First-principles data

According to r2SCAN+rVV10, Ta(NtBu)(NEt2)3 adsorbed on bare β-Ga2O3(010) (undissociated, 0.49 molecules/nm²) (remark: the surface is metastable, as it has a lower form) has a shortest bond from adsorbate Ta to surface O of 2.27 Å, a shortest bond from adsorbate N to surface Ga of 2.02 Å, a largest change in Ta–N bond distance upon adsorption of 0.202 Å, a largest change in C–N bond distance upon adsorption of 0.057 Å and a largest change in C–H bond distance upon adsorption of 0.013 Å.
According to r2SCAN with a full core hole, an O atom (neighbours Ga at 1.95 Å (which has 5 O), In at 2.10 Å (6 O), In at 2.11 Å (6 O); 3.62 Å from the defect) at an O vacancy (charge 0; the missing O was bonded to 2 In and 1 Ga; nearest metals Ga at 1.6 Å, In at 1.9 Å, In at 2.4 Å, Ga at 3.0 Å and Ga at 3.4 Å) in amorphous In-Ga oxide (In:Ga = 1:2) (1 eV broadening, energy scale calibrated to ZnO's measured peak) (remark: not checked against measurements; a learned potential made the glass) has an O K-edge XANES peak height (absolute cross section, peak 1 of 4) of 0.92 Mb, a σ_peak (O K-edge, 2nd of 4 peaks) of 0.97 Mb, an O K-edge absorption cross section at the 3rd of 4 peaks of 0.67 Mb and a photoabsorption cross-section σ at O K-edge peak 4 of 4 of 0.35 Mb.
At the r2SCAN+rVV10 level, a loss peak (mostly the O-H stretch of hydrogen-bonded OH bonded to two Hf) in the infrared difference spectrum (after less before, reacting groups only, field normal to the surface, 20 cm-1 line width) of the step O-H* + SiH3(NSi2H6) → O-SiH3* + disilazane on hydroxylated m-HfO₂(1̄11) surface (OH coverage: 2.3 nm⁻² terminal, 2.3 nm⁻² bridging) (1.3 nm² supercell) (remark: not checked against measurements; the product may have lower forms) shows a magnitude of the negative IR difference peak per cell, as the intensity of one line of equal height of 75 km/mol.
According to GGA-PBEsol, the band of the bend of OH bonded to Hf (the higher in wavenumber of 2 such; one mode per cell) at the reacting site after the step Hf-O-H* + SiMe3(NMe2) → Hf-O-SiMe3* + HNMe2 (earlier: HfCl4 binds at O-H and loses Cl as HCl, then H2O replaces the grafted group's Cl with OH, releasing HCl (three times)) on (101) surface of α-cristobalite SiO₂ with 4.9 Q³ silanols/nm² (1.6 nm² supercell) (remark: not checked against measurements; another conformer than in r2SCAN+rVV10; a dipole slope is far from the other methods'; the product may have lower forms; less sure, as it couples to atoms that were held; rough, from few k-points) has an in-plane infrared intensity Ix + Iy per cell of 160 km/mol.
At the ωB97M-V//ωB97X-D3(BJ) level, gaseous MoCl3(NCMe)⁻ (triplet, rearranged, anion of: (acetonitrile)trichloromolybdenum) (remark: the singlet is spin-contaminated, so the true gap may differ much) shows an electronic energy of the singlet state with respect to the triplet state of 0.24 eV.
At the r2SCAN+rVV10 + transition-state theory with a kT/h prefactor level, an O vacancy near the interface of HfO2/SiO2 on Si(001) (model 2) (0.5 Å into the Si from interface 1, the upper (001) face of Si against SiO2, total charge 0, reaction: Si-Si + H2O → Si-OH + H-Si) (remark: one path at one site in one model; not checked against measurements) shows a log10 of the forward rate constant (s⁻¹) from the ZPE-corrected barrier at 125 °C of -3.9, a log10 of the forward rate constant (s⁻¹) from the ZPE-corrected barrier at 400 °C of 3.2, a log10 of the ZPE-corrected reverse rate constant in s⁻¹ at 125 °C of -8.1 and a log10 of the ZPE-corrected reverse rate constant in s⁻¹ at 400 °C of 0.7.
According to DD-PBE0 on HSE06 geometries, Ti on Ga's site in zinc-blende GaAs in F-43m (charge 0, spin 1/2, about D2d symmetry, nucleus: Ti with 4 As at 2.51 to 2.52 Å, part of the defect and with the most spin) (remark: transition-metal guests' couplings missed their lab check; the orbital term is left out, and may be large) has an axial component of the ⁴⁷Ti hyperfine tensor, (A∥ − a_iso)/2 of 12.8 MHz.
According to HSE, a Ru_{Al} center in α-alumina (charge +1, spin 1, about C1 symmetry, nucleus: Al with 6 O at 1.83 to 2.00 Å, 2.85 Å from the atom with the most spin) has a ²⁷Al nuclear quadrupole coupling constant (NQCC) of -2.40 MHz, an EFG asymmetry (Vxx − Vyy)/Vzz of 0.26, a net unpaired spin inside the atomic Voronoi polyhedron of 0.001 electrons and a PAW-sphere s spin population of the atom of 0.001 electrons.
According to DD-PBE0 on HSE06 geometries, a Zr_{La} center in hexagonal lanthanum oxide (charge 0, spin 1/2, about Cs symmetry, nucleus: Zr with 5 O at 2.06 to 2.17 Å, part of the defect and with the most spin) (remark: hardly checked against measurements for such a metal; this charge is never the stable one; much of the isotropic part may be the PAW potential's error; the isotropic part is numerically unsure by about 3 MHz; the orbital term is left out, and may be large; the isotropic part lacks core polarization) has a ⁹¹Zr isotropic hyperfine coupling constant of -38.5 MHz.
According to DLPNO-CCSD(T)/CBS//B3LYP-D4 plus ωB97M-V/SMD solvation, the cleavage of the Si–O bond by HF in water for the Si(OH)₃-OSi(OH)₃ cluster model of SiO₂ (extra explicit waters: 3, etchant: 1 M, mechanism: associative) (remark: this method missed its lab check) has a free energy of the pre-reaction complex with respect to the isolated reactants at 25 °C of 16.2 kJ/mol.
At the r²SCAN level, an O atom (neighbours Ga at 1.88 Å (which has 4 O), Ga at 1.88 Å (4 O), Ga at 2.03 Å (5 O); 3.34 Å from the defect) at an O vacancy (charge 0; the missing O was bonded to 2 Ga and 2 Zn; nearest metals Zn at 2.1 Å, Ga at 2.2 Å, Ga at 2.2 Å, Zn at 2.3 Å and Ga at 3.5 Å) in gallium zinc oxide (amorphous, 2 Ga per 1 Zn) (remark: not checked against measurements; a learned potential made the glass; with the core hole its sign may differ) shows an O 1s BE shift (initial state only) vs. mean O BE of the defect-free film of 0.13 eV and an O 1s BE shift (initial state only, same atom, defective minus pristine) of -0.95 eV.
According to harmonic transition-state theory on RPBE//rev-vdW-DF2, surface reaction SiH₃CH₃* → CH₃* + SiH₃* over Si-terminated tetragonal MoSi₂(112) pre-covered by 19.4 Mo atoms per square nanometre (1.24 nm² surface supercell) (remark: the surface itself rearranges; the layer rearranges into a lower form than its reference; an adsorbed state may be short-lived) has a log10 of the reverse rate constant in s⁻¹ at 300 °C, per site at unit coverages of -2.1.